r2SCAN+rVV10 gives a free-standing (010) slab of polar orthorhombic (Pca21) ZrO2 with 2 cation layers (polar axis c, in-plane lattice relaxed, with areas as cut, bare) (remark: not checked against measurements) a parent bulk phase energy with the monoclinic (P21/c) bulk set to zero of 34.8 meV per cation.
ωB97M-V//ωB97X-D3(BJ) predicts that the gas-phase dipolar dissociation e⁻ + AuCl(PF3) → AuCl⁻ + PF3⁺ + e⁻ (remark: not checked against measurements) has a thermodynamic threshold energy at 0 K of 11.57 eV.
PBE0-D3(BJ)//ωB97X-D3(BJ) gives the gas-phase dissociative ionization e⁻ + nPrOH → CH3CH2CHOH⁺ + H + 2 e⁻ (parent molecule: 1-propanol) a thermodynamic threshold energy at 0 K of 10.37 eV.
HISS predicts that nitrogen substituting for oxygen in amorphous indium gallium zinc oxide (In:Ga:Zn = 4:2:3) (remark: a learned potential made the glass; not checked against measurements, and a related check on crystals missed) has a standard deviation over sites of the reaction energy for filling the O vacancy from ½N2 (charge 0 when empty, -1 when filled, Fermi level at the CBM) of 0.76 eV.
TASK on r2SCAN geometries predicts that monoclinic β-Ga2O3 (C2/m) with 1.11% of the O atoms replaced by H (6.3×10²⁰ cm⁻³) (periodic array of neutral dopants, site beside 3 Ga (1 of them tetrahedral), at the undoped r2SCAN lattice, site symmetry m, no spin-orbit coupling) (remark: the same calculation in HSE06 missed its lab check; another form is close in energy, and other methods may prefer it) has a calculated doping-induced band gap change between the host-like band edges of 0.050 eV.
GGA-PBEsol gives a 6-atom Pt cluster on the bare (001) surface of tetragonal, β-Mo2N-type W2N (remark: the surface is metastable, as it has a lower form; the same calculation in r2SCAN+rVV10 missed its lab check; reactions weren't searched for, so a lower one may exist) an energy of a surface-bond-breaking form relative to the ground-state intact form of -0.07 eV.
harmonic transition-state theory on RPBE//rev-vdW-DF2 gives the reaction Ir(C2H4)2(Cp)* → Ir(cyclo[CCHCHCHCH])(C2H4)2* + H* on Si-terminated IrSi(011) (axes b < a < c) (remark: an adsorbed state has a lower form, perhaps behind a barrier; the reactant is unbound in this method, so this means little) a log10 of the forward rate constant in s⁻¹ at 200 °C of 4.4, a log10 of the forward rate constant in s⁻¹ at 300 °C of 5.8 and a log10 of the forward rate constant in s⁻¹ at 400 °C of 6.8.
PBEsol on HSE06 geometries predicts that a titanium-on-silicon substitution in beta-Si3N4 (charge -1, spin 1/2, about Cs symmetry, nucleus: Si with 4 N at 1.68 to 1.76 Å, 3.0 Å from the atom with the most spin, mean of 2 alike) has a net spin within the atom's Voronoi cell of 0.025 electrons.
transition-state theory with Eckart tunneling on r2SCAN-D4//ωB97X-D3(BJ) gives the gas-phase oxidative-addition pathway from PtCl2(CO)2 + HI to PtHCl2I(CO)2 (remark: the same calculation in ωB97M-V missed its lab check on rates; may be far slower at low pressure) a decadic logarithm of the reaction rate constant in cm³ per molecule per second at 100 °C in the high-pressure limit of -29.8, a decadic logarithm of the reaction rate constant in cm³ per molecule per second at 200 °C in the high-pressure limit of -26.3, a decadic logarithm of the reaction rate constant in cm³ per molecule per second at 300 °C in the high-pressure limit of -24.0 and a decadic logarithm of the reaction rate constant in cm³ per molecule per second at 400 °C in the high-pressure limit of -22.3.
r2SCAN with spin–orbit coupling predicts that hexagonal LaPt5 [P6/mmm] (r2SCAN structure) has a ⟨vF⟩ of 4.58 ×10⁵ m/s.
r²SCAN gives an O atom (bonded to 1 In and 2 Ga; 3.17 Å from the defect) at an O vacancy (charge 0; the missing O was bonded to 1 In and 2 Ga; nearest metals Ga at 1.6 Å, Ga at 1.7 Å, In at 2.2 Å, In at 3.3 Å and Ga at 3.5 Å) in amorphous oxide of In and Ga in the atomic ratio 1:2 (remark: such values missed their lab check; a learned potential made the glass) a NQCC C_Q for ¹⁷O of 5.92 MHz and a quadrupolar asymmetry of 0.08.
ωB97M-V//ωB97X-D3(BJ) predicts that the gas-phase dissociation Ti(CH2SiMe3)Cl3⁺ → Ti(CH2SiMe3)Cl2 + Cl⁺ (remark: not checked against measurements; the ion is at best metastable) has a dissociation energy at 0 K of 7.83 eV.
rev-vdW-DF2//r2SCAN+rVV10 gives the reaction [C4H4N]* + HfCl4 → Cl* + [C4H4N]HfCl3 at a full inhibitor layer of pyrrole (bound by pyrrole + OH* → C4H4N* + H2O; 3.3 per nm²) on amorphous HfO2 surface with an OH density of 6.7 nm⁻² (1.19 nm² cell) (remark: not checked against measurements; from a constrained structure, not a true saddle; one patch of a glass that a learned potential made; the products lie above the transition state) a transition-state energy relative to the separated reactants of -0.31 eV.
rev-vdW-DF2 gives *CH2NH decomposition to *CH2 + *NH over the Si-terminated (021) facet of ZrSi2 (lattice constants c < a < b) (remark: not checked against measurements) a reaction energy relative to isolated adsorbed species, without coadsorbate interactions of -0.97 eV.
one-shot HSE06 on r2SCAN+rVV10 orbitals and geometries predicts that a free-standing (10-10) film of 6 cation layers cut from wurtzite (P63mc) AlN (2×1 cell, with 3 HF taken up on each face per 31 Å² cell) (remark: not checked against measurements; some molecules are loosely bound and turn easily; sensitive to the arrangement of H; the k-mesh can miss a band edge) has a bulk-referenced electron affinity (average of the two surfaces) of 3.48 eV.
r2SCAN ΔSCF predicts that a Zn atom (with a share of the trapped electrons; neighbours O at 2.01, 2.01 and 2.22 Å; nearest metal Ga at 2.48 Å; 3.75 Å from the defect) at interstitial H (charge -1; as a hydroxyl; nearest metals Ga at 2.4 Å, Ga at 2.5 Å, Zn at 2.8 Å, Ga at 2.9 Å and Ga at 3.1 Å) in amorphous InGaZnO4 (remark: not checked against measurements; a learned potential made the glass; metals trap two of the electrons, and in HSE06 such forms are almost never as stable as charge +1; without the cell's charged background, about 0.2 eV higher per unit of positive charge) has a Zn 2p BE shift vs. mean Zn BE of the defect-free film of 0.07 eV.
HSE06 on r2SCAN+rVV10 geometries gives Cd-doped polar orthorhombic HfO2 (Pca2₁) with Cd on 9.38% of cation sites and charge-compensating vacancies on 4.69% of O sites (stress-free, one quasi-random Hf29Cd3O61 cell, uniform polarization reversal with oxygen crossing the cation planes, through Pbcm) (remark: not checked against measurements; includes an atom's hop to another site) an energy barrier to polarisation reversal, ΔEb of 197.5 meV per formula unit.
r²SCAN gives an arsenic-on-oxygen substitution in β-Ga2O3 [C2/m] (on the O site with 4 Ga neighbours at a mean 2.01 Å, net spin 0 μB at charge +3 and 1 μB at charge +2, in a metastable form at charge +2) (remark: it has rearranged away from the named sites; one charge is never the lowest (negative U); from an extrapolated curve; such barriers missed their lab check, and real ones can be far lower) a height of the crossing point above the initial-state minimum in the configuration coordinate diagram, electron capture at q = +3 of 0.17 eV and a Marcus electron-capture barrier, q = +3 of 0.18 eV.
RPBE//rev-vdW-DF2 predicts that the ε-TaN(10-11) surface reaction Ta(NH2)Cl5(ad) + H(ad) → Ta(NH2)Cl4(ad) + HCl(ad) (N termination) (remark: only an estimate, as no saddle converged; a reactant or product has no intact minimum) has a ΔE‡ from the separately adsorbed reactants of 3.53 eV.
a mean-field microkinetic model on RPBE//rev-vdW-DF2 (worse than guessing on published processes) gives thermal ALD of Al3Sc on Al/Sc-terminated Al3Sc(111) from Sc(MeCp)3, then Al(CH3)3 (doses: 10 Pa for 2 s then 100 Pa for 10 s, with 5 s purges) (remark: this model missed its lab check; growth from the precursor alone may be false; the precursor already loosens a ligand as it lands; the model has no sink for the precursor's carbon, so any that stays limits growth; no growth of Al3Sc, with solid C favoured; that may be false, as this functional puts deposition too far uphill; the co-reactant alone keeps depositing its own metal; not yet steady) a net per-cycle Al growth at 300 °C of 0.56 atoms/nm² and a net per-cycle Sc growth at 300 °C of 0.00 atoms/nm².
DD-RSH-CAM gives hydrogen in an interstitial position in zinc blende GaAs (remark: this method missed its lab check) a maximum stable charge state, q_max of 1 e and a q_min (lowest stable charge state) of -1 e.
r2SCAN-D4//ωB97X-D3(BJ) predicts that the gas-phase ion-pair formation e⁻ + SnCl2(py) → SnCl2⁻ + pyridine⁺ + e⁻ (py: pyridine) (remark: not checked against measurements) has a thermodynamic threshold energy at 0 K of 8.20 eV.
GGA-PBEsol gives wurtzite-structure AlN containing 8.33 at.% magnesium and 8.33 at.% silicon relative to total cations ((0001) film at -2% biaxial strain, one quasi-random Al40Mg4Si4N48 cell) (remark: not checked against measurements) an a-axis lattice parameter of 3.056 Å and a c-axis lattice constant of 5.053 Å.
r²SCAN predicts that gadolinium- and cerium-doped Pca2_1 HfO2 with the two dopants on 6.25% and 3.12% of the cation sites respectively and 1.56% of the O sites vacant for charge compensation (stress-free, one quasi-random Hf29Gd2CeO63 cell, uniform polarization reversal with oxygen crossing the cation planes, through Pbcm) (remark: not checked against measurements) has an energy barrier to polarisation reversal, ΔEb of 166.7 meV per formula unit, an energy difference between the reversed and initial states at fixed dopant positions of 18.2 meV per formula unit and a c-axis spontaneous polarization, half the polarization change on switching of 69.6 μC cm⁻².